{"formula": "Sc4SiS2", "sg": "Cmcm", "xc": "r2SCAN meta-GGA", "mean atomic volume [Å³ per atom]": 19.3}